Simulation summary

formula & symmetry & system & functional & workfunction [eV] & expt. \\
\hline
(1 0 0)-oriented B2 RuTi surface & No. 221 & Ru termination above Ti & r2SCAN meta-GGA & 3.84 & - \\
(0001)-oriented CuEuP surface & No. 194 & half a layer of Eu termination above CuP & r2SCAN meta-GGA & 2.50 & - \\
(11$\bar{2}$2)-oriented SnPtSc surface & No. 190 & half a layer of Pt termination above ScPt & r2SCAN meta-GGA & 3.83 & - \\
(0 1 0)-oriented RuSrO$_{3}$ surface & No. 20 & 2 O termination above Sr & r2SCAN meta-GGA & 4.26 & RuSrO3 (perovskite, Pnma): work function 5.2 eV \\
(112) Ag2Si2Sm surface & I4/mmm & top layer Si, then SmAg2 & r2SCAN meta-GGA & 4.30 & - \\
Mn2CoSn3 & Cmmm & (110) surface, ending in half a plane of MnSn over Sn & r2SCAN meta-GGA & 4.33 & - \\
Mn2S3 & R-3 & (0001) surface, ending in half a plane of Mn over 3 S & r2SCAN meta-GGA & 4.73 & - \\
BaAl2Si2 & I4/mmm & (101) surface, ending in Si over Al & r2SCAN meta-GGA & 4.28 & - \\